Formula	Symmetry	Method	Bulk modulus B [GPa]
ClF$_{2}$Ge	I4/mcm	r2SCAN+rVV10	39
Ca4SnTe5	I4/m	r2SCAN+rVV10	43
HfGeSe3	R3m	r2SCAN+D4	25
K4Pr2TeSe2S4	P2	r2SCAN meta-GGA	31
AgBe3AlTe5	P1	r2SCAN+rVV10	56
chalcopyrite AlAs$_{2}$Ga	I$\bar{4}$2d	r2SCAN+rVV10	76
NbMoO4	P-421m	r2SCAN+U	218
BeHgSe$_{2}$	I$\bar{4}$2d	r2SCAN meta-GGA	63
In$_{3}$NiRhRuZr$_{3}$	P$\bar{6}$	r2SCAN meta-GGA	135
Cs$_{4}$GeSnTe$_{8}$Zn$_{2}$	P$\bar{1}$	r2SCAN+rVV10	19
TiFeIrAl	F-43m	r2SCAN meta-GGA	231
Y3Si6N11	P4bm	r2SCAN meta-GGA	153